A Zn-for-Ga substitution in Ta$_{4}$GaP (tantalum gallium phosphide) (P4/mcc) (1 in 4) was studied in DFT-PBEsol, where its substitution energy equals 0.57 eV.